Simulation summary

DFT (PBEsol) gives Sn₃Zr₃P₅N₃ (P6̄) a ΔEf of -0.27 eV per atom. DFT (r2SCAN) predicts that Ni₉Al₂Ge (P4/mmm) (remark: doubtful: it includes the strain energy of another functional's geometry) has a ΔEf of -0.36 eV per atom. DFT (r2SCAN) predicts that AuAg₉InGe (Pm) (remark: doubtful: it includes the strain energy of another functional's geometry) has a ΔEf of 0.02 eV per atom. PBE+D3(BJ) predicts that ordered NbS₁.₅Te₀.₅ (P3m1) has a ΔEf of -0.97 eV per atom. DFT-LDA predicts that Cd₂HgH₆ (Immm) has a ΔEf of 0.42 eV per atom. MACE-MPA-0 (machine-learned potential) gives Ba3Ti2SnO9 (Pmm2) a ΔEf of -2.92 eV per atom. PW91 gives ordered ZnTe₀.₇₅S₀.₂₅ (Cc) (P1-ordered, unlike-pair fraction 42%) a ΔEf of -0.45 eV per atom. MACE-MPA-0 (machine-learned potential) predicts that Cd3HgS2Se2 (P3m1) has a ΔEf of -0.53 eV per atom. SevenNet-l3i5 (machine-learned potential) predicts that MgGe₂ZnO₄ (P3m1) has a ΔEf of -1.33 eV per atom. DFT (PBE) gives ZrTi₂NiSi₄ (Pm) a ΔEf of -0.58 eV per atom. DFT (r2SCAN) predicts that Al2PAs (R-3m) has a ΔEf of -0.32 eV per atom. WC gives Hf3ZrS8 (Cmmm) (remark: doubtful: it includes the strain energy of another functional's geometry) a ΔEf of -1.40 eV per atom. r²SCAN+rVV10 predicts that TaMoS₄ (R3m) (remark: doubtful: it includes the strain energy of another functional's geometry) has a ΔEf of -1.14 eV per atom. When HfN (Fm-3m) is measured, the formation enthalpy is -88.24 kcal/mol (cubic). DFT (PBEsol) gives rock salt hafnium nitride (Fm3̄m) a ΔEf of -1.95 eV per atom. DFT (PBE) predicts that Ag₂Li₃Cl₄Br (R3m) has a ΔEf of -1.28 eV per atom. DFT (PBEsol) gives ThGeSe (I4/mmm) a ΔEf of -1.32 eV per atom.